Simulation summary

crystal, symmetry, case, theory, result
Co2NiPtSi4, Pmm2, 2 + 2 superlattice, GGA-PBEsol, formation energy -0.56 eV/atom
GaSe, -, "2D slab, two layers, parallel, Se over a hollow", HSE06@PBE, calculated band gap 2.20 eV
MoSe2, -, "2D slab, two layers, turned 180°, Se over Se", HSE06@PBE, electron affinity 3.52 eV
Sc2In2AlGaN6, Cm, 1 + 1 superlattice, PET-OMat-S (machine-learned potential), volume 13.8 Å³/atom